When the point defect Ir<sub>Ge</sub> in Ge (at the measured lattice, charge -1, atom: Ge with 1 Ir at 2.37 Å and 3 Ge at 2.43 Å, 2.4 Å from the defect) is calculated with r2SCAN ΔSCF (remark: such values missed their lab check; the ground state's spin is unsure; one k-point can split like atoms by about 0.3 eV), the Ge 2p core-level shift relative to the perfect crystal is -0.83 eV, the Ge 2p initial-state CLS vs. defect-free bulk is -0.78 eV and the final-state term of the Ge 2p CLS (referenced to the defect-free bulk) is -0.05 eV.